Calculated properties

- ZnBe4SSe4 (space group I-4m2): HSE06 volumetric mass density 4.243 g cm⁻³, mean nearest-neighbor separation 2.227 Å, cell length a 3.663 Å, lattice parameter c 26.21 Å, Zn-site bond length averaged over the 4 nearest neighbours 2.417 Å
- SiSn (space group Cm), at p = 6 GPa: LDA calculated band gap 0.0 eV